Crystal, Symmetry, System, Method, Remark, Result
Hf replacing Si near the interface of HfO2 on Si(001), -, "8.1 Å into the Si from interface 2, the lower (001) face of Si against HfO2, at a site bonded to 4 Si, Fermi level at the VBM of Si, against hcp Hf and Si", HSE06, one site in one model; a hybrid's energy for a metal is a doubtful reference; not checked against measurements, formation energy (charge 0) 2.49 eV
beta-Ga2O3, C2/m, "Fe-for-Ga substitution adjacent to a Be-for-Ga substitution, charge +1, at a 4-fold site of Ga and a 6-fold site of Ga, C1 symmetry, local vibrational mode: the highest of 2", HSE06 at r2SCAN's lattice, "its lab check passed, but had no case like this", harmonic wavenumber 932 cm-1
the aqueous cleavage of the Si-O bond of SiF3-OSiH3 (a cluster model of SiO2) by OH⁻, -, "no further explicit waters, etchant at 1 mol/L, associative path", PBE0-D3(BJ)/SMD//B3LYP-D4, "this method missed its lab check; no saddle was found, so a constrained structure stands in for it; with so few waters the separated reactants lie too high, so the etchant seems too reactive", "Gibbs energy of the first transition state relative to the separated reactants (Si-O forms, 25 °C) 20.7 kJ/mol"
rock-salt CTa, -, "F interstitial, at the global minimum of its migration energy profile", PBEsol, not checked against measurements, relaxation volume 12.5 Å³
baddeleyite (O2Zr), -, "S-for-O substitution, charge -1, spin 1/2, on the O site with 3 Zr at a mean 2.09 Å, about C1 symmetry, nucleus: Zr with 7 O at 2.07 to 2.28 Å, 3.17 Å from the atom with the most spin", r2SCAN on HSE06 geometries, "hardly checked against measurements for such a metal; the orbital term is left out, and may be large; the isotropic part lacks core polarization; in a test radical the isotropic part was over 25% off the all-electron value", axial ⁹¹Zr hyperfine coupling b (A∥ = a + 2b) -6.00 MHz
initially clean Mo(110) with 10.7 Br atoms added per nm², -, "recoil ejection of Br from the surface, PKA: outermost Br with 1 Br–Mo bond to the surface, direction: outward normal, cell: 0.84 nm², temperature: 0 K", RPBE on r2SCAN geometries, the same calculation in r2SCAN missed its lab check on differences between elements' cohesive energies, frozen-atom removal energy (to take neutral Br far away with every atom frozen) 1.91 eV
SiH2Cl2* scission to SiHCl2* + H* on Si-terminated PtSi (011) (axis convention b < a < c) precovered by 6.3 Cl nm⁻², -, simulation cell of 1.58 nm² in the surface plane, harmonic transition-state theory on r2SCAN+rVV10//rev-vdW-DF2, the same calculation in rev-vdW-DF2 missed its lab check on clean surfaces' barriers; the surface itself rearranges, "log10 of the forward rate constant in s⁻¹ (200 °C) 1.3; log10 of the forward rate constant in s⁻¹ (300 °C) 3.1; log10 of the forward rate constant in s⁻¹ (400 °C) 4.3; log10 of the backward rate constant in s⁻¹ (300 °C, per site at unit coverages) 4.6; log10 of the reaction probability per collision from the gas (300 °C, if the layer doesn't block it) -10.6"
"amorphous mixed oxide of indium, gallium and zinc in the atomic proportions 1:3:6", -, "O atom (neighbours Ga at 1.86 Å (which has 4 O), Zn at 2.02 Å (4 O), Zn at 2.03 Å (4 O), Zn at 2.11 Å (4 O)), pristine, quenched model 8", r2SCAN, not checked against measurements; a learned potential made the glass, initial-state O 1s binding-energy shift (relative to its element's mean in the defect-free film) 0.46 eV